TiN(100) (bare) versus OH-terminated a-SiO2 at 4.1 per nm², initial uptake of bis(cyclopentadienyl)dihydridomolybdenum after the inhibitor aniline (100 Pa; a full layer wherever it stays), partial pressure of the precursor: 10 Pa | transition-state theory on r2SCAN+rVV10 (no better than guessing on published processes) (remark: this method missed its lab check on sticking probabilities; first steps on ideal surfaces, not a film's selectivity; one patch of a glass that a learned potential made; the limits are for a further step that takes 1 s or no time; the slab has a lower form; this approach missed its lab check on selectivity; uptake on SiO2 may be too high; uptake on TiN(100) is rough) | lower bound of log10 of the TiN(100)-to-SiO2 uptake-rate ratio at 150 °C: -52.4 | lower bound of log10 of the TiN(100)-to-SiO2 uptake-rate ratio at 250 °C: -38.6 | upper bound on log10(r_TiN(100)/r_SiO2) at 150 °C: -44.9 | upper bound on log10(r_TiN(100)/r_SiO2) at 250 °C: -36.4